K2SnTe3 in Cmce, (110) surface by r2SCAN+rVV10 → ionization energy 5.05 eV
Pb2CdBr6(0001) slab in P-31m, #162 by r2SCAN+rVV10 → ionization energy 7.07 eV